[r2SCAN+rVV10] clean α-Al2O3(0001), surface Al atom (bonded to 3 O, and to F of the adsorbate; 0.3 Å above the adsorbate-free surface's top heavy atom) beside intact adsorbed XeF2, areal coverage of 0.73 per square nanometer (remark: at best metastable, as a reacted form is lower): shortest Al–O bond length = 1.71 Å, maximum Al–O bond length = 1.74 Å, Al–F(ads) bond length = 1.79 Å